First-principles data

1. transfer of one oxygen atom from HCOOH* to the surface, leaving CHOH*, on Ru(10-15) initially covered with 1.8 EtCp groups/nm², 1.69 nm² surface supercell: optB88-vdW//rev-vdW-DF2 (remark: the same calculation in rev-vdW-DF2 missed its lab check on clean surfaces' barriers; an adsorbed state may be short-lived) activation barrier from the adsorbed reactant 0.82 eV
2. reaction Rh(acac)(cod)* → Rh(cyclo[CH2CH2CHCHCH2CHCHCH])(acac)* + H* on Rh(111) precovered with 11.4 Al per nm², 1.57 nm² cell, acac: acetylacetonate, cod: 1,5-cyclooctadiene: RPBE//rev-vdW-DF2 (remark: a bond is so stretched that an adsorbate may be little more than its pieces; the layer has a lower arrangement that the search missed; the search may have missed a lower arrangement of the layer) activation barrier from the adsorbed reactant 1.67 eV
3. reaction CH3OH* → CH3* + OH* on Ir(111) precovered with 1.9 hfac per nm², 1.61 nm² cell, hfac: hexafluoroacetylacetonate: rev-vdW-DF2 (remark: this method missed its lab check on clean surfaces' barriers) activation barrier from the adsorbed reactant 2.14 eV, energy of the transition state relative to the gas-phase reactant 1.22 eV
4. SiH(CH3)3* → Si(CH3)3* + H* on Mo(110) precovered with 10.7 O/nm², 1.12 nm² surface supercell: rev-vdW-DF2 (remark: this method missed its lab check on clean surfaces' barriers; the layer has a lower arrangement that the search missed; the barrier may be too high, as the path starts above the reactants' lowest state; the saddle has no imaginary mode on a rigid slab) activation barrier from the adsorbed reactant 0.91 eV